Relaxed structures from a DFT study of these cases:
- cleavage on the (111) plane of Cu3Au (Pm-3m); L12 structure
- the (111) surface of Cu3Au (Pm-3m); L12 structure, cut between atomic planes 2.16 Å apart, with Cu and Au outermost on both sides

They can include metastable forms, forms that only their symmetry keeps from distorting, and reference structures, such as a clean host or a free molecule. Many lattices were held, and may come from another functional. Learned potentials proposed many of the starting structures, and made any amorphous part.

A slab (8 Au and 24 Cu atoms), relaxed in r2SCAN with the first 8 atoms held:
32
Lattice="5.2789 0 0 2.6394 4.5716 0 0 0 27.6" pbc="T T F"
Cu 1.32 0.764 12.716
Cu 3.96 0.764 12.716
Cu 2.64 3.05 12.716
Au 5.279 3.05 12.716
Cu 2.64 0.002 14.871
Au 5.279 0.002 14.871
Cu 3.96 2.288 14.871
Cu 6.599 2.288 14.871
Au 5.275 3.052 6.207
Cu 1.359 0.79 6.307
Cu 3.911 0.792 6.308
Cu 2.636 3.003 6.307
Au 5.277 0.003 8.43
Cu 3.962 2.292 8.411
Cu 6.597 2.289 8.411
Cu 5.277 4.569 8.411
Au 2.64 1.525 10.562
Cu 5.28 1.533 10.561
Cu 3.963 3.809 10.563
Cu 6.593 3.807 10.561
Au 2.639 1.526 17.026
Cu 5.279 1.518 17.026
Cu 3.956 3.814 17.025
Cu 6.605 3.816 17.026
Cu 1.318 0.76 19.177
Cu 3.962 0.763 19.177
Au 5.282 3.048 19.158
Cu 2.642 3.054 19.177
Cu 2.644 0.049 21.281
Cu 1.368 2.26 21.28
Cu 3.921 2.261 21.281
Au 0.004 0 21.381
